First-principles data

BC8 carbon ((110) plane strained biaxially by +2.4%, remaining dimensions unchanged) was studied in Tersoff (force field), where its E_strained − E_unstrained equals 19.35 meV atom⁻¹ and its average in-plane normal stress (+ tensile, − compressive) equals 22.56 GPa.
Within PET-OMat-S (machine-learned potential), HfTi3Si8 (space group Amm2) ((100) plane strained biaxially by -3%, remaining dimensions unchanged) is found to have an E_strained − E_unstrained of 25.72 meV atom⁻¹ and an average in-plane normal stress (+ tensile, − compressive) of -9.847 GPa.